DFT results

clean ruthenium (0001) surface, ordered monolayer of the amine C4H11N (R-NH2 → RNH2*, R = butyl); optB88-vdW on rev-vdW-DF2 geometries (remark: this kind of calculation missed its lab check); most stable coverage by energy per molecule (among 3.97, 4.54 and 5.29) 3.97 molecules/nm²
SiH2Br2 adsorbed on Si/Ti-terminated C54-TiSi2(131) (axes a < b < c); r2SCAN+rVV10//rev-vdW-DF2 (remark: the same calculation in rev-vdW-DF2 missed its lab check; an adsorbate has partly split; some starts fell apart, so it may be short-lived); adsorption energy E_ads (negative = bound) -1.96 eV; formation energy relative to HBr(g), SiH4(g) and H2(g) -3.55 eV
low quartz (O2Si), defect pair of N on the O site and Al on the Si site, charge 0, spin 1, about C1 symmetry, nucleus: N with 1 Si at 1.77 Å and 1 Al at 1.93 Å, part of the defect and with the most spin; DD-PBE0 on HSE06 geometries; isotropic hyperfine parameter A_iso of ¹⁴N 26.8 MHz; ¹⁴N dipolar HFCC A_dip (A∥ = A_iso + 2A_dip) -22.4 MHz; ¹⁴N NQCC -5.44 MHz; spin-up minus spin-down electron count in the atom's Voronoi cell 1.847 electrons
Mo in Im-3m, uniaxial tension along [100] superimposed on a constant hydrostatic tensile stress of 2 GPa, other stress components relaxed, stress and strain relative to the hydrostatic state; DFT (r2SCAN); dilatation at 15% applied strain in tension 5.7 %